Calculated properties

Task: estimate the r²SCAN+rVV10//rev-vdW-DF2 result for *SiF(CH3)3 → *Si(CH3)3 + *F over Pt(111) (remark: not checked against measurements).
Answer: ΔE_r (each adsorbed species calculated separately) 0.89 eV

Q: What does HSE06-D3(BJ)//r²SCAN+rVV10 give for the reaction O-H* + O-SiCl3* → (O)2SiCl2* + HCl (later ligand exchange; following O-H* + SiCl4 → O-SiCl3* + HCl; the grafted Si is bonded to two O and one OH of the surface) on monoclinic HfO2(001) bearing 7.6 bridging OH per nm² (hydroxylated) (periodic cell with a 1.06 nm² cross section) (remark: not checked against measurements)?
A: The ΔE_rxn (to separated products) is 0.37 eV, the reaction energy to the bound products, pre-desorption is -0.16 eV and the ΔE for desorption of the volatile product is 0.54 eV.

Task: estimate the HSE06-D3(BJ)//r²SCAN+rVV10 result for the reaction I* + H* → HI(g) (recombinative desorption) at the two atoms of one dimer (Si-I and Ge-H) on H-terminated Si(001)-(2×1) except at the reaction site (2.36 nm² slab cell) (remark: not checked against measurements).
Answer: reaction energy including product desorption 2.89 eV, reaction energy ΔE before by-product desorption, products adsorbed 2.30 eV and energy cost of desorbing the gaseous product from the surface 0.59 eV

Q: What does r²SCAN+rVV10//rev-vdW-DF2 give for the reaction CF4* → CF3* + F* on Rh(100) (remark: not checked against measurements)?
A: The ΔE_r (each adsorbed species calculated separately) is -0.64 eV.

Task: estimate the RPBE//rev-vdW-DF2 result for the reaction Hf(cyclo[CCHCHCHCH])Cp(NH)Cl* → Hf(cyclo[CCHCHCHCH])Cp(NH)* + Cl* on Hf/N-terminated HfN(100) (remark: this method puts whole depositions too far uphill).
Answer: ΔE_r (each adsorbed species calculated separately) -0.34 eV

Q: What does RPBE//rev-vdW-DF2 give for NH3* → NH2* + H* on acac-precovered Ir(211) (1.6 acac/nm²) (1.82 nm² cell, acac: acetylacetonate) (remark: not checked against measurements; the layer rearranges into a lower form than its reference; the layer has a lower arrangement that the search missed; the search may have missed a lower arrangement of the layer)?
A: The ΔE_r (each adsorbed species calculated separately) is -0.42 eV.

Q: What does optB88-vdW//rev-vdW-DF2 give for AlH(N(CH3)2)(a) → Al(N(CH3)2)(a) + H(a) over Al-terminated Ni2Al3(10-11) (remark: this method puts whole depositions too far uphill)?
A: The ΔE_r (each adsorbed species calculated separately) is 0.09 eV.

Task: estimate the rev-vdW-DF2 result for the reaction SiH2Cl2* → SiHCl2* + H* on Si-terminated CoSi2(111) precovered with 3.6 CO per nm² (1.12 nm² cell) (remark: not checked against measurements).
Answer: ΔE_r (each adsorbed species calculated separately) -0.44 eV

Q: What does optB88-vdW//rev-vdW-DF2 give for *Co(CH2CHCH2)(CO)3 → *Co(CH2CHCH)(CO)3 + *H over Co(0001) (remark: this method puts whole depositions too far uphill; a ligand is bound by another atom than usual)?
A: The ΔE_r (each adsorbed species calculated separately) is -0.27 eV.

Task: estimate the rev-vdW-DF2 result for the dissociation of adsorbed Si3H8 into adsorbed SiH3SiHSiH3 and H on the Br-covered, Si-terminated NbSi2(10-12) surface (6.5 Br nm⁻²) (simulation cell of 1.53 nm² in the surface plane) (remark: not checked against measurements; the surface itself rearranges; an adsorbed state may be short-lived; the layer rearranges into a higher form than its reference, and a lower one may exist).
Answer: ΔE_r (each adsorbed species calculated separately) 0.14 eV

Task: estimate the RPBE//rev-vdW-DF2 result for the reaction Ni(tmeda)Cl* + AlH3Cl* → NiH(tmeda)Cl* + AlH2Cl* on Al-terminated NiAl(100) (tmeda: tetramethylethylenediamine) (remark: this method puts whole depositions too far uphill).
Answer: ΔE_r (each adsorbed species calculated separately) -0.08 eV

Q: What does rev-vdW-DF2 give for the dissociation of adsorbed Si2H6 into adsorbed SiH3SiH2 and H on the F-covered, Si-terminated Mo3Si(110) surface (17.7 F nm⁻²) (simulation cell of 1.35 nm² in the surface plane) (remark: not checked against measurements; the surface itself rearranges; it may split as it lands; the layer rearranges into a higher form than its reference, and a lower one may exist; an adsorbed state may be short-lived)?
A: The ΔE_r (each adsorbed species calculated separately) is 1.71 eV.

Q: What does ωB97M-V//r²SCAN+rVV10 give for the ligand transfer F* + Al(CH3)3 → CH3* + AlF(CH3)2, which hands CH3 to a top Mg atom (originally bonded to 5 F; already with 1 CH3 in place of as many F) on MgF2(110) (lateral cell area of 1.58 nm²) (remark: not checked against measurements; the product has a lower form)?
A: The reaction energy ΔE = E(separated products) − E(separated reactants) is 1.98 eV.

Q: What does RPBE//rev-vdW-DF2 give for the reaction N2H4* → 2 NH2* on Ru(10-15) precovered with 0.6 cymene per nm² (1.69 nm² cell, cymene: p-cymene) (remark: not checked against measurements; the search may have missed a lower arrangement of the layer)?
A: The ΔE_r (each adsorbed species calculated separately) is -2.50 eV.

Q: What does optB88-vdW//rev-vdW-DF2 give for the reaction Al(hfac)Cl2* → AlCl2* + hfac* on Al/Cu-terminated θ-CuAl2(101) (hfac: hexafluoroacetylacetonate) (remark: this method puts whole depositions too far uphill; the surface itself rearranges)?
A: The ΔE_r (each adsorbed species calculated separately) is 0.51 eV.

Q: What does HSE06-D3(BJ)//r²SCAN+rVV10 give for the reaction O-SiH2Me* + O → O-SiH2(CH2)* + OH (hydrogen abstraction by a radical; following O-H* + SiH3Me → O-SiH2Me* + H2; the grafted Si is bonded to one O of the surface) on α-cristobalite SiO2(101) with a single-silanol density of 4.9 nm⁻² (periodic cell with a 1.63 nm² cross section) (remark: not checked against measurements)?
A: The reaction energy after byproduct desorption, relative to the separated reactants is 0.00 eV.

Task: estimate the RPBE//rev-vdW-DF2 result for H2(ads) → 2 H(ads) on Al-terminated Al3Ti(110), Al precoverage 17.1 nm⁻² (simulation cell of 1.4 nm² in the surface plane) (remark: not checked against measurements).
Answer: ΔE_r (each adsorbed species calculated separately) 0.32 eV

Task: estimate the r²SCAN on r²SCAN+rVV10 geometries result for the reaction Zr-O + HBr → Zr-Br + H-O of one molecule with one Zr-O bond in a-ZrO$_{2}$ (breaking one 1.94 Å bond, chosen for its low saddle-point energy, between an attacked Zr with 6 O ligands and a leaving O linking 2 Zr at an angle of 150°) (remark: the same calculation in r2SCAN+rVV10 missed its lab check on reaction energies; a learned potential made the glass; other bonds change too; the search is unsure in glasses with a metal; the molecule falls apart with no barrier; the attacked bond doesn't fully break).
Answer: energy of the product minus that of the free molecule plus the empty glass 0.09 eV

Task: estimate the RPBE//rev-vdW-DF2 result for the reaction SiH3CH3* → CH3* + SiH3* on Si-terminated tetragonal MoSi2(112) precovered with 3.6 (Cp) per nm² (simulation cell of 1.65 nm² in the surface plane) (remark: not checked against measurements; the layer rearranges into a higher form than its reference, and a lower one may exist; the search may have missed a lower arrangement of the layer).
Answer: ΔE_r (each adsorbed species calculated separately) 0.66 eV

Q: What does r²SCAN+rVV10//rev-vdW-DF2 give for the reaction H2* + Cl* → HCl* + H* on Al-terminated RuAl(100) precovered with 5.6 Cl per nm² (simulation cell of 1.07 nm² in the surface plane) (remark: not checked against measurements; an adsorbed state may be short-lived; the search may have missed a lower arrangement of the layer)?
A: The ΔE_r (each adsorbed species calculated separately) is 0.40 eV.

Q: What does HSE06-D3(BJ)//r²SCAN+rVV10 with a CCSD(T) cluster correction give for the etch step (*Si)2SiBr2 + Br(g) → (*Si)SiBr3 + *Si• (Br• breaking the Si-Si back bond; once the site has reacted with 1 HBr) on Si(100)-(2×1) slab fully H-capped at the dimers, one H per dimer atom (lateral cell area of 1.18 nm²) (remark: not checked against measurements; the path was followed in a higher electronic state; without the halogen atom's spin-orbit coupling)?
A: The reaction energy relative to the separated reactants is -1.15 eV.

Task: estimate the RPBE//r²SCAN+rVV10 result for the etch step (*N)3SiF + HF(g) + HF(g) → (*N)2SiF2 + *NH + HF(g) (HF breaking the Si-N back bond, with a second HF as the proton's relay) on amorphous Si3N4 surface bearing 4.3 fluorine atoms and 4.3 NH groups per square nanometer (reacting Si: initial d(Si-F) = 1.58 Å, d(Si-N) = 1.73, 1.77, 1.80 Å, 1.80 Å bond broken, 1.16 nm² supercell) (remark: not checked against measurements; its edge-sharing tetrahedra may be unusually reactive; one patch of a glass that a learned potential made; one site of one small amorphous model; the surface is metastable, as it has a lower form).
Answer: reaction energy ΔE_r (free reactants → free products) -1.57 eV, energy change on forming the adsorbed products from the separated reactants -1.82 eV and energy required to desorb the volatile reaction product 0.25 eV

Q: What does RPBE//rev-vdW-DF2 give for the surface reaction H2* + Cl* ⟶ HCl* + H* over mixed Al–Rh-terminated RhAl(110) with 6.9 nm⁻² of preadsorbed Cl (simulation cell of 1.01 nm² in the surface plane) (remark: not checked against measurements; an adsorbed state may be short-lived)?
A: The ΔE_r (each adsorbed species calculated separately) is 0.48 eV.

Task: estimate the PBE0-D3(BJ) on r²SCAN+rVV10 geometries result for the reaction Zr-O + HBr → Zr-Br + H-O of one molecule with one Zr-O bond in Zr2Al2O7 glass (averaged over 3 representative bonds) (remark: the same calculation in r2SCAN+rVV10 missed its lab check on reaction energies; a learned potential made the glass; the search is unsure in glasses with a metal; at some sites the attacked bond doesn't fully break).
Answer: energy of the product minus that of the free molecule plus the empty glass 2.45 eV

Q: What does rev-vdW-DF2 give for the reaction Zr(CH3)2Cp2* + H* → Zr(CH3)Cp2* + CH4* on Si-terminated ZrSi2(021) (axes c < a < b) (remark: this method puts whole depositions too far uphill)?
A: The ΔE_r (each adsorbed species calculated separately) is -0.44 eV.

Q: What does HSE06-D3(BJ)//r²SCAN+rVV10 give for the reaction O-H* + Ti(OiPr)4 → O-Ti(OiPr)3* + iPrOH (first ligand exchange) on chlorinated α-Al2O3(0001) (5.1 nm⁻² terminal Cl, 5.1 nm⁻² μ-OH) (1.37 nm² slab cell) (remark: not checked against measurements)?
A: The net reaction energy including product desorption, from separated reactants to separated products is -0.37 eV, the E_rxn at the most stable site found (separated products vs. separated reactants) is -0.52 eV, the pre-desorption reaction energy, from separated reactants to adsorbed products is -0.79 eV and the energy cost of desorbing the gaseous product from the surface is 0.42 eV.

Task: estimate the optB88-vdW//rev-vdW-DF2 result for the reaction AlBr* + H* → Al* + HBr* on Al-terminated D023-ZrAl3(110) (remark: this method puts whole depositions too far uphill).
Answer: ΔE_r (each adsorbed species calculated separately) 1.57 eV

Task: estimate the rev-vdW-DF2//r²SCAN+rVV10 result for the ligand transfer F* + SiCl2(CH3)2 → Cl* + SiFCl(CH3)2, which hands Cl to a top Sc atom (originally bonded to 6 F) on ScF3(100) at its sixfold site (1.62 nm² cell) (remark: not checked against measurements; other bonds change too).
Answer: ΔE from the most strongly bound state found to the isolated products 1.08 eV

Task: estimate the HSE06-D3(BJ)//r²SCAN+rVV10 result for the reaction SiCl4(g) → SiCl3* + Cl* (dissociative adsorption) at two neighbouring top atoms (bare Si and bare Si) on otherwise H-covered (0001) surface of 4H-SiC (0.98 nm² slab cell) (remark: not checked against measurements; its electronic state is in doubt).
Answer: reaction energy from separated reactants to product -3.21 eV

Q: What does r²SCAN+rVV10//rev-vdW-DF2 give for the reaction HCOOH* → CHOH* + O* on Mo(110) precovered with 2.3 (EtCp) per nm² (1.75 nm² cell) (remark: not checked against measurements)?
A: The ΔE_r (each adsorbed species calculated separately) is -1.33 eV.

Task: estimate the RPBE//rev-vdW-DF2 result for the reaction SiH2I2* → SiH2I* + I* on Si-terminated PtSi(011) (axes b < a < c) precovered with 4.4 PF3 per nm² (simulation cell of 1.58 nm² in the surface plane) (remark: not checked against measurements; the layer rearranges into a lower form than its reference; an adsorbed state may be short-lived; the surface itself rearranges; the layer rearranges into a higher form than its reference, and a lower one may exist; the layer has a lower arrangement that the search missed; the search may have missed a lower arrangement of the layer).
Answer: ΔE_r (each adsorbed species calculated separately) 0.36 eV

Q: What does r²SCAN+rVV10 give for the etch step *TaBr3 + *Br → TaBr4(g) (the Ta is an adatom, and takes Br from the terrace) on Ta(110) bearing 0.8 terrace Br per nm² (lateral cell area of 1.23 nm²) (remark: not checked against measurements)?
A: The reaction energy to the adsorbed product in its most stable configuration found is 0.51 eV.